Formula, System, Theory, Mean distance from Be to 3 N neighbours (for the defect's Be) [Å]
wurtzite GaN, "Mn_{Ga}–Be_{i}, charge +1, Cs symmetry", RPBE at r2SCAN's lattice, 1.686